When ordered PbCdS0.5Te1.5 [C2/m] is calculated with DFT-r2SCAN, the lattice constant a is 14.45 Å, the lattice constant b is 4.402 Å, the lattice constant c is 7.538 Å, the density is 7.454 g/cm³, the mean distance to the nearest neighbour is 2.961 Å and the β of the conventional cell is 101.5 °.
We ran DFT (LDA) on C3I3N3 [R-3c] (at 3 GPa) and found that its volume is 17.8 Å³ per atom.